Simulation summary

| Formula | Case | Method | Remark | Bond dissociation energy (BDE) at 0 K [eV] |
|---|---|---|---|---|
| gas-phase ZnH(SiH3) fragmentation yielding ZnH and SiH3 | - | r2SCAN-D4//ωB97X-D3(BJ) | not checked against measurements | 2.77 |
| gas-phase HfCl4(C2H4) fragmentation yielding HfCl4 and C2H4 | - | r2SCAN-D4//ωB97X-D3(BJ) | not checked against measurements | 0.17 |
| gas-phase dissociation Ir(Me-amd)(C2H4) → Ir(C2H4) + Me-amd | Me-amd: N,N'-dimethylacetamidinato | B2GP-PLYP-D3(BJ)//ωB97X-D3(BJ) | not checked against measurements | 3.82 |
| the gas-phase dissociation MoF2Cl4 → MoFCl4 + F | - | B2GP-PLYP-D3(BJ)//ωB97X-D3(BJ) | not checked against measurements | 3.07 |